First-principles data

Crystal; Space group; Case; Theory; Remark; Result
4H-SiC; P63mc; Mg on Si's site next to P on Si's site, 4H polytype, charge -1, C1 symmetry, local vibrational mode: the highest of 2, mostly of atoms other than the defect's P; PBEsol at r2SCAN's lattice; may lie within the host's longitudinal optical band; harmonic wavenumber ν̃ 957 1/cm
β-Si₃N₄(0001) with NH₂ and NH coverages of 6.0 and 6.0 nm⁻²; -; band of the symmetric N-H stretch of weakly hydrogen-bonded NH2 bonded to Si (5 modes per cell) at the reacting site before the step Ru(dmbd)(CO)3 → Ru(dmbd)(CO)2* + CO (dmbd = 2,3-dimethylbutadiene), A_cell = 1.5 nm²; r2SCAN+rVV10; such values missed their lab check in r2SCAN+rVV10; "intensity-weighted harmonic frequency ΣI_iω_i/ΣI_i 3498 1/cm; harmonic wavenumber with deuterium substituted for hydrogen 2529 1/cm"
low-cristobalite SiO₂(101) (single-silanol coverage: 4.9 nm⁻²); -; "band of the Si-O stretch of OH bonded to Si (the lower in wavenumber of 2 such; one mode per cell) at the reacting site after the step Zn-O-H* + HfCl4 → Zn-O-HfCl3* + HCl (earlier: ZnMe2 binds at O-H and loses Me as CH4, then H2O replaces the grafted group's Me with OH, releasing CH4), A_cell = 1.6 nm²"; PBEsol; "such values missed their lab check in r2SCAN+rVV10; the product may have lower forms"; band position (harmonic approximation) 851 1/cm
zinc-blende SiGe; F-43m; Ga on Si's site next to P on Ge's site, an ordered alloy, charge 0, C3v symmetry, local vibrational mode: the 3rd highest of 4, mostly of atoms other than the defect's P, 2-fold degenerate, in a phonon gap; r2SCAN; its lab check passed, but had no case like this; "harmonic wavenumber ν̃ 270 1/cm; ω_harm (64-site cell, 1 k-point) 271 1/cm"
Si(100)-(2×1), with one OH and one H on each dimer, and every OH on the same side of the row; -; band of the symmetric Mo-O stretch of O bonded to Mo (one mode per cell) at the reacting site before the step O-H* + O-MoO2Cl* → (O)2MoO2* + HCl (earlier: MoO2Cl2 binds at O-H and loses Cl as HCl), 1.2 nm² cell; rev-vdW-DF2; -; band position (harmonic approximation) 970 1/cm
amorphous InGaZnO₄ surface with 6.9 OH groups per nm²; -; band of the Ga-O stretch of O bonded to Ga and W (one mode per cell) at the reacting site before the step O-WF5* + H2O → O-WF4(OH)* + HF (earlier: WF6 binds at O-H and loses F as HF), A_cell = 1.2 nm²; rev-vdW-DF2; "such values missed their lab check in r2SCAN+rVV10; one small patch, and a learned potential made the glass; less sure, as it couples to atoms that were held"; band position (harmonic approximation) 438 1/cm
Ru(0001) (clean); -; "band of the rock of CH3 bonded to C (mixed with the O-C stretch of CH bonded to two C and O; the 2nd highest in wavenumber of 4 such; one mode per cell) at the reacting site after the step AlMe2(OiPr) → AlMe(OiPr)* + Me*, A_cell = 1.0 nm²"; PBEsol; "such values missed their lab check in r2SCAN+rVV10; the product may have lower forms"; band position (harmonic approximation) 1079 1/cm